Calculations on Au on Ga's site in beta-Ga2O3 [C2/m] (octahedral Ga site, neutral) with DFT-r2SCAN yield an off-center displacement of Au of 0.05 Å. Calculations on an Au_Si center in zinc-blende GeSi (ordered model, charge +1) with DFT-r2SCAN (remark: rough, as its electronic state depends on the k-points) yield an off-center displacement of Au of 0.12 Å.